Simulation summary

the second transition state in the aqueous cleavage of the Si-O bond of Si(OSiH3)F2-OSiH3 (a cluster model of SiO2) by HF2⁻, 1 further explicit water, etchant at 1 mol/L, associative path; at this point: Si-O forms
functional: B3LYP-D4/C-PCM
Si-O bond distance (bond to the leaving group): 1.655 Å
magnitude of the unstable-mode frequency: 82 cm^-1
Si···O distance for the bond being formed: 2.937 Å
angle between the forming bond and the leaving-group bond: 179 deg

reaction Al(MeCp)(CH3)2* → Al(CH3)2* + (MeCp)* on Al-terminated D023-ZrAl3(110)
functional: rev-vdW-DF2
remark: this method puts whole depositions too far uphill
energy change of the surface reaction, each species adsorbed on its own: -0.20 eV

A-lanthanum(III) oxide, vanadium incorporated on the La sublattice, charge 0, spin 1, about C3v symmetry, nucleus: O with 5 La at 2.43 to 2.80 Å, 3.46 Å from the atom with the most spin, mean of 3 alike
functional: PBEsol on HSE06 geometries
¹⁷O isotropic hyperfine coupling constant: -0.79 MHz
electron–nuclear dipolar coupling constant T for ¹⁷O (A∥ = A_iso + 2T): -0.26 MHz
¹⁷O C_Q: 1.07 MHz
Voronoi spin population of the atom: 0.003 electrons

oxygen vacancy near the a-La2O3/a-SiO2 interface, 2.2 Å into a-La2O3 from interface 2, 4 La neighbors, E_F = E_VBM(a-La2O3), O2 molecule reference
functional: DFT (r2SCAN)
remark: one site in one model; a nearby site is lower; a lower state of another sort isn't counted; not checked against measurements
E_f (q = +1): 3.35 eV

otherwise clean InP(110) surface, reaction Al(CH3)2* → AlCH3* + CH3* (decomposition of an adsorbed fragment; the group's CH3 moves to a surface In atom that is bonded to its site, and its Al atom bonds to a surface P atom that is two bonds from its site) at two bonded surface atoms (In-CH3 and P-Al(CH3)2), lateral cell area of 1.47 nm²
functional: r2SCAN+rVV10
remark: the surface rearranged as it relaxed
product-state bond length of the newly formed C–In bond: 2.17 Å
product-state bond length of the newly formed Al–P bond: 2.41 Å

short-circuited capacitor of tetragonal P4mm PbTiO3(001) with O-terminated IrO2(110) electrodes, 11 cation planes thick, ending in PbO, rutile IrO2 strained to fit the film, single domain
functional: r2SCAN+rVV10
remark: not checked against measurements; an electrode reconstructed; an interface reacted
zero-field polarization P_z of the local structure in the middle of the film: 85.5 μC/cm²
electric flux density D at mid-thickness of the film: 84.4 μC/cm²
ε_zz at the film center (relative to bulk at the same in-plane lattice): -0.8 %

amorphous phase of In-Ga-Zn-O with 2:1:1 cation stoichiometry, O atom (bonded to 2 In and 1 Ga; 3.85 Å from the defect) at an O vacancy with one H 3.7 Å away (charge -1; as H on metal; the missing O was bonded to 1 In, 1 Ga and 1 Zn; the metals nearest to the vacant site are In at 2.2 Å, In at 2.6 Å, Ga at 3.3 Å, Zn at 3.6 Å and Ga at 3.8 Å)
functional: LAK on r2SCAN geometries
remark: such values missed their lab check; a learned potential made the glass; it may ionize in a larger cell; metals trap two of the electrons, and in HSE06 such forms are almost never as stable as charge +1; includes a lasting rearrangement of the glass
C_Q (e²qQ/h) of ¹⁷O: 4.54 MHz

α-cristobalite SiO2(101) slab with single (Q3) silanols at a coverage of 4.9 nm⁻², C atom (in C4H12NOSi; bonded to 3 H and C; one of 3 alike) of the adsorbed product of the step O-SiH2(NHtBu)* + OH → O-SiH(NHtBu)(OH)* + H (earlier: SiH2(NHtBu)2 binds at O-H and loses NHtBu as tBuNH2), surface concentration Γ = 0.61 nm⁻²
functional: PBEsol ΔSCF on r2SCAN+rVV10 geometries
remark: not checked against measurements; the product may have lower forms
core-level C 1s binding-energy shift (relative to C bonded to 3 H and C in gaseous SiH2(NHtBu)2): 0.10 eV

Ga-Zn-O in the amorphous phase (Ga:Zn at. ratio 2:1), O atom (bonded to 2 Ga and 1 Zn; 2.88 Å from the defect) at an O vacancy (charge 0; the missing O was bonded to 2 Ga and 1 Zn; nearest metals Ga at 1.5 Å, Ga at 1.6 Å, Zn at 1.6 Å, Zn at 3.7 Å and Ga at 3.8 Å)
functional: HSE06 on r2SCAN geometries
remark: such values missed their lab check; a learned potential made the glass
C_Q (e²qQ/h) of ¹⁷O: 6.26 MHz

c-elemental silicon, substitutional Au atom neighboring interstitial Li, charge +1, spin 3/2, about C3v symmetry, nucleus: Si with 3 Si at 2.34 Å and 1 Au at 2.42 Å, 2.42 Å from the atom with the most spin
functional: PBEsol on HSE06 geometries
remark: the ground state is unsure
Voronoi spin population of the atom: 0.204 electrons

Zn- and Mo-codoped o-ZrO2 (Pca2₁), Zn at 6.25% and Mo at 6.25% of the cation sublattice, no applied stress, one quasirandom Zr28Zn2Mo2O64 supercell, single-domain homogeneous reversal, Pbcm-mediated, O crossing from one side of the cation planes to the other
functional: r2SCAN+rVV10
remark: this method missed its lab check; real films switch at far lower fields
E_c,int from the path's maximum slope, forward direction: 12.0 MV/cm
intrinsic coercive field for backward switching, from the steepest slope of the energy path: 11.0 MV/cm

α-phase Ga2O3 (R-3c) where Nb occupies 1.56% of the Ga sites, dopant density 6.5 × 10²⁰ cm⁻³, neutral dopants in a periodic supercell, undoped r2SCAN lattice parameters, without SOC
functional: LAK on r2SCAN geometries
remark: not checked against measurements; dopant states pin the Fermi level, so the carrier count is an estimate
dopant scattering strength for electrons 1.04 eV from the band edge at scattering vector 0.59 Å⁻¹, as rms matrix element times cell volume: 39 eV Å³

slab of Ge(110) whose top-layer atoms are each capped with one H, etch step (*Ge)(*GeH)2GeH + F2(g) → (*Ge)(*GeH)2GeF + HF(g) (F2 replacing H), 1.36 nm² slab model
functional: HSE06-D3(BJ)//r2SCAN+rVV10
remark: its k-points omit Γ, so the gap may be too wide
calculated thin-slab bandgap (before the etch step, surface states included): 2.47 eV
E_HOMO − E_vac of the slab before reaction: -5.13 eV
energy of the lowest unoccupied state of the initial slab, referenced to vacuum: -2.66 eV
calculated E_g (thin slab with surface states, after the step, any gaseous product desorbed): 2.47 eV
E_HOMO of the reacted slab (E_vac = 0, any gas product removed): -5.36 eV
lowest unoccupied energy level of the slab relative to vacuum after the reaction step and removal of any gaseous product: -2.89 eV

the first transition state in the aqueous cleavage of the Si-C bond of Si(OH)3-CF3 (a cluster model of a low-k film, as made or after a plasma) by acid hydrolysis with H3O⁺, 3 further explicit waters, etchant at 1 mol/L, associative path; at this point: Si-O forms and H transfer
functional: ωB97M-V/SMD//B3LYP-D4
Wiberg bond index (WBI) for the Si-C bond to the departing group: 0.66
intrinsic atomic orbital partial charge on the central silicon atom: 1.76 e
net atomic charge of the leaving C from IAO population analysis: 0.57 e
Wiberg bond index (WBI) for the incipient Si–O bond: 0.35

reaction Si2H6* → 2 SiH3* on Si-terminated IrSi(011) (axes b < a < c) precovered with 2.5 CH2CHCH2 per nm², lateral cell area: 1.57 nm²
functional: r2SCAN+rVV10//rev-vdW-DF2
remark: the same calculation in rev-vdW-DF2 missed its lab check on clean surfaces' barriers; the path may rise further; only an estimate, as no saddle converged
reverse activation barrier from the separately adsorbed products: 3.57 eV

a-InGaZnO4 functionalized with OH at 6.9 groups/nm², surface Zn atom (bonded to 5 O; 3.2 Å below the adsorbate-free surface's top heavy atom) beside the adsorbed product of the step O-H* + O-AlMeCl* → (O)2AlCl* + CH4 (earlier: AlMe2Cl monomer binds at O-H and loses Me as CH4), surface concentration Γ = 0.86 nm⁻²
functional: PBEsol ΔSCF on r2SCAN+rVV10 geometries
remark: its lab check passed, but had no case like this; one small patch, and a learned potential made the glass; the surface is metastable, as it has a lower form; the product may have lower forms
Zn 2p3/2 binding energy shift relative to the substrate peak: 0.19 eV

solid Dy(C10H10F7O2)3(bipy) (C10H10F7O2 has SMILES CC(C)(C)C(=O)C=C([O-])C(F)(F)C(F)(F)C(F)(F)F), molecular crystal in the P21/c structure, primitive cell of 4 formula units
functional: PBE0-D4//rev-vdW-DF2
remark: the same calculation in rev-vdW-DF2 missed its lab check on differences between like compounds
static-lattice sublimation energy: 159.9 kJ mol⁻¹
sublimation enthalpy at 298 K from the static energy with a −2RT correction: 155.0 kJ mol⁻¹
dispersion component (D4) of the static energy of sublimation: 177.7 kJ mol⁻¹

three-coordinate Ge site (all three neighbors Si) close to the interface in SiO2-covered unstrained Si0.75Ge0.25(001), 0.5 Å into the Si0.75Ge0.25 from interface 2, total charge 0, reaction: Ge• + NH3 → Ge-NH2 + H
functional: DFT (r2SCAN)
remark: one path at one site in one model; the bonds that change differ from those named; the released atom ends up bonded, not free; the products have a lower arrangement; not checked against measurements
reverse reaction barrier: 0.40 eV

cubic gallium monoarsenide, Cr incorporated on the Ga sublattice, S = 3/2 center, net charge 0, symmetry ~C3v
functional: hybrid DFT (HSE06)
net unpaired spin on all arsenic atoms combined: -0.62 electrons
net unpaired spin on all chromium atoms combined: 3.57 electrons
net unpaired spin on all gallium atoms combined: 0.05 electrons

(0001) surface of β-Si3N4 terminated by NH2 (6.0 nm⁻²) and NH (6.0 nm⁻²), etch step (*N)2(*NH)SiCl + HF(g) + H2O(g) → (*N)2SiClF···*NH2 + H2O(g) (HF adding across the Si-N back bond (to *NH), with H2O as the proton's relay), 1.50 nm² slab model
functional: HSE06-D3(BJ)//r2SCAN+rVV10
remark: not checked against measurements; other bonds change too
reaction energy from separated reactants to separated products: -0.95 eV

TiSi2 (Fddd), free-standing 1.24 nm thick (010) film, with a the shortest axis and c the longest, 18 atomic layers, both faces Si-terminated and cut 0.72 Å above the next Ti layer, with 4.9 N atoms/nm² adsorbed in an ordered layer on the top face, 300 K, current along [100]
functional: RPBE on rescaled r2SCAN geometries
remark: not checked against measurements; partly reconstructed from the ideal cut
ballistic conductance per unit width at E − E_F = -0.2 eV: 7.77 G₀/nm
ballistic conductance per unit width at E − E_F = -0.1 eV: 7.33 G₀/nm
ballistic conductance per unit width at E − E_F = +0.1 eV: 6.79 G₀/nm
ballistic conductance per unit width at E − E_F = +0.2 eV: 7.02 G₀/nm

OH-terminated anatase TiO2(001) with 4.7 terminal OH groups per nm², reaction O-TiBr3* + H2O → O-TiBr2(OH)* + HBr (co-reactant's ligand exchange; following O-H* + TiBr4 → O-TiBr3* + HBr; the grafted Ti is bonded to one O and one OH of the surface), lateral cell area of 1.28 nm²
functional: rev-vdW-DF2//r2SCAN+rVV10
remark: not checked against measurements
E_ads of the unreacted molecule (negative = bound): -0.62 eV
reaction energy from separated reactants to separated products: 0.12 eV
overall reaction energy at the best site found, separated reactants to separated products: -0.09 eV
reaction energy from separated reactants to adsorbed products, before desorption: -0.21 eV
product desorption energy: 0.33 eV

reaction Si2H6* → 2 SiH3* on Si-terminated tetragonal MoSi2(112) precovered with 2.4 (CH3)3CN per nm², lateral cell area: 1.65 nm²
functional: harmonic transition-state theory on RPBE//rev-vdW-DF2
remark: the reactant is unbound in this method, so this means little
base-10 logarithm of the forward reaction rate constant in s⁻¹ at 200 °C: -12.6
base-10 logarithm of the forward reaction rate constant in s⁻¹ at 300 °C: -8.6
base-10 logarithm of the forward reaction rate constant in s⁻¹ at 400 °C: -5.7

Ta2C (ditantalum carbide) (P-3m1), Sn incorporated on the Ta sublattice
functional: RPBE on r2SCAN geometries
remark: not checked against measurements
solution energy of Sn relative to bulk Sn and bulk Ta: 3.37 eV